{"compound": "the reaction CHCCHCHCCH2C* → CCH2CCHCHCC* + H* on Ir(100)", "method": "rev-vdW-DF2", "stretched C-H bond length in the TS geometry (bond breaking) [angstrom]": 1.52, "abs(ν_imag) at the TS, rigid slab [cm^-1]": 857, "net charge on the adsorbate at the saddle point (Bader partitioning) [e]": -0.85, "zero-point energy correction to the forward activation energy [eV]": -0.14}
{"compound": "reaction Rh(acac)(cod)* + O* → Rh(CH3C(O)CHC(CH2)O)(cod)* + OH* on Rh(111) precovered with 7.6 O per nm²", "system": "1.57 nm² cell, acac: acetylacetonate, cod: 1,5-cyclooctadiene", "method": "rev-vdW-DF2", "remark": "the layer has a lower arrangement that the search missed; the layer rearranges into a higher form than its reference, and a lower one may exist; the search may have missed a lower arrangement of the layer", "stretched C-H bond length in the TS geometry (bond breaking) [angstrom]": 1.33, "forming H-O bond distance at the TS [angstrom]": 1.28, "abs(ν_imag) at the TS, rigid slab [cm^-1]": 1259, "net charge on the adsorbate at the saddle point (Bader partitioning) [e]": -0.34, "zero-point energy correction to the forward activation energy [eV]": -0.16}
{"compound": "HCOOH* → COOH* + H* over Mo(110) carrying 1.1 PhMe/nm²", "system": "cell cross-section 1.75 nm^2", "method": "rev-vdW-DF2", "remark": "the barrier may be too high, as the path starts above the reactants' lowest state", "stretched C-H bond length in the TS geometry (bond breaking) [angstrom]": 1.42, "abs(ν_imag) at the TS, rigid slab [cm^-1]": 572, "net charge on the adsorbate at the saddle point (Bader partitioning) [e]": -1.00, "zero-point energy correction to the forward activation energy [eV]": -0.14}
{"compound": "surface reaction CHCHCHCHCO* + O* ⟶ CCHCHCHCO* + OH* on the Pt(111) slab", "method": "rev-vdW-DF2", "stretched C-H bond length in the TS geometry (bond breaking) [angstrom]": 1.38, "forming H-O bond distance at the TS [angstrom]": 1.26, "abs(ν_imag) at the TS, rigid slab [cm^-1]": 1507, "net charge on the adsorbate at the saddle point (Bader partitioning) [e]": -0.65, "zero-point energy correction to the forward activation energy [eV]": -0.12}